| compound | space group | case | method | conduction band minimum below the vacuum level [eV] |
|---|---|---|---|---|
| tetragonal Mg<sub>2</sub>B<sub>24</sub>C | P-4n2 | (100) face, terminated by Mg<sub>2</sub>C over 2 B, from the bulk band edges | HSE | 1.49 |
| Sr2ZnF6 | Cmce | (010) surface, ending in F over Zn, from the bulk band edges | HSE | 1.06 |
| Na3LiP2O7 | C2221 | (110) surface, ending in Na over O (out of LiO), Li (out of LiO), O and NaPO, from the bulk band edges | HSE | -0.16 |
| m-LaNbO<sub>4</sub> | - | (110) face, terminated by La over O, from the bulk band edges | HSE | 0.63 |